Computed values

When silver cluster (n = 2) on a monolayer MoSe2 support (lowest in energy among the flat-lying isomers) is calculated with r²SCAN+rVV10, the shortest Ag-Ag bond length in the cluster is 2.59 Å, the distance to the nearest surface Se atom is 2.78 Å, the net Bader charge of the cluster is 0.20 e, the net Hirshfeld spin moment of the cluster is 0.0 Bohr magnetons and the adhesion energy from a single-point free-cluster reference at the supported geometry (positive if bound) is 0.97 eV.